Compound, Symmetry, Case, Functional, Calculated energy gap [eV]
Pb₃Se₄Sn (110), "P4/mmm, no. 123", film thickness 6.1 Å, GW (G0W0@r2SCAN), 2.1